Calculated properties

Task: estimate the the Bethe-Salpeter equation (on r2SCAN's bands) result for Mg$_{11}$InSe$_{4}$S$_{8}$ (P1).
Answer: lowest singlet exciton binding energy from the Bethe–Salpeter equation 0.519 eV, total oscillator strength per unit volume of the lowest-energy bright exciton 0.12 per nm³, oscillator strength f of the lowest-energy bright exciton, maximized over light polarization 0.4 per nm³ and E(S$_{1}$) − E(T$_{1}$) 120.1 meV

Task: estimate the the Bethe-Salpeter equation (on r2SCAN's bands) result for Na$_{6}$LiAl$_{3}$Ge$_{2}$O$_{12}$ (P1) (gap: HSE06).
Answer: lowest singlet exciton binding energy from the Bethe–Salpeter equation 0.744 eV, energy of the first bright exciton relative to the lowest singlet exciton 0.000 meV, energy spacing from the lowest singlet exciton (S$_{1}$) to the first nondark one 0.000 meV, total oscillator strength per unit volume of the lowest-energy bright exciton 0.17 per nm³, oscillator strength f of the lowest-energy bright exciton, maximized over light polarization 0.5 per nm³ and E(S$_{1}$) − E(T$_{1}$) 68.6 meV

Q: What does the Bethe-Salpeter equation (on r2SCAN's bands) give for KAgGeF$_{6}$ (P312)?
A: The lowest singlet exciton binding energy from the Bethe–Salpeter equation is 3.139 eV, the energy of the first bright exciton relative to the lowest singlet exciton is 2423 meV, the energy spacing from the lowest singlet exciton (S$_{1}$) to the first nondark one is 0.000 meV, the total oscillator strength per unit volume of the lowest-energy bright exciton is 0.23 per nm³, the oscillator strength f of the lowest-energy bright exciton, maximized over light polarization is 0.4 per nm³ and the E(S$_{1}$) − E(T$_{1}$) is 548.3 meV.

Q: What does the Bethe-Salpeter equation (on r2SCAN's bands) give for K$_{2}$(NO$_{2}$)(NO$_{3}$) (P1) (gap: G0W0)?
A: The lowest singlet exciton binding energy from the Bethe–Salpeter equation is 4.532 eV, the energy of the first bright exciton relative to the lowest singlet exciton is 3097 meV, the energy spacing from the lowest singlet exciton (S$_{1}$) to the first nondark one is 0.000 meV, the total oscillator strength per unit volume of the lowest-energy bright exciton is 0.22 per nm³, the oscillator strength f of the lowest-energy bright exciton, maximized over light polarization is 0.6 per nm³ and the E(S$_{1}$) − E(T$_{1}$) is 1079.1 meV.

Q: What does the Bethe-Salpeter equation (on r2SCAN's bands) give for NaCl-type SrO (gap: HSE06)?
A: The lowest singlet exciton binding energy from the Bethe–Salpeter equation is 0.521 eV, the energy of the first bright exciton relative to the lowest singlet exciton is 7 meV, the energy spacing from the lowest singlet exciton (S$_{1}$) to the first nondark one is 7 meV, the total oscillator strength per unit volume of the lowest-energy bright exciton is 4.57 per nm³, the oscillator strength f of the lowest-energy bright exciton, maximized over light polarization is 4.6 per nm³ and the E(S$_{1}$) − E(T$_{1}$) is 45.9 meV.

Task: estimate the the Bethe-Salpeter equation (on r2SCAN's bands) result for CdCl2 (P42/mnm) (gap: HSE06).
Answer: lowest singlet exciton binding energy from the Bethe–Salpeter equation 0.354 eV, energy of the first bright exciton relative to the lowest singlet exciton 345 meV, energy spacing from the lowest singlet exciton (S$_{1}$) to the first nondark one 345 meV and E(S$_{1}$) − E(T$_{1}$) 39.6 meV
In experiments on CdCl2 (R-3m), the exciton binding energy is 0.5 eV.